First-principles data

According to PET-OMat-S+D3(BJ) (machine-learned potential), Bi5SbSe2Te7 (space group Cm) has an energy of formation of -0.26 eV/atom.
According to vdW-DF, Pd2B (space group Pnnm, #58) (remark: doubtful: it includes the strain energy of another functional's geometry) has an energy of formation of -0.19 eV/atom.